DFT results

* bare Cu(111) versus amorphous SiO2 with 4.1 OH per nm², initial uptake of (cyclopentadienyl)trimethoxohafnium with no inhibitor, precursor at 10 Pa: transition-state theory on r2SCAN+rVV10 (no better than guessing on published processes) (remark: this method missed its lab check on sticking probabilities; first steps on ideal surfaces, not a film's selectivity; one patch of a glass that a learned potential made; the slab has a lower form; this approach missed its lab check on selectivity) log10 of the uptake rate on Cu(111) over that on SiO2 (150 °C) -1.2